Computed values

With r2SCAN+rVV10, we obtain for near-interface V_O, amorphous HfO$_2$ on 1L WS$_2$ (1.1 Å into the amorphous HfO2 from interface 1) (remark: one site in one model; one charge is only metastable; the defect moves or rebonds away from this site; a lower structure may be missing; the same calculation in HSE06 missed its lab check) a Fermi level at the +2/+1 charge-state crossover, relative to the monolayer WS$_2$ VBM of 3.07 eV.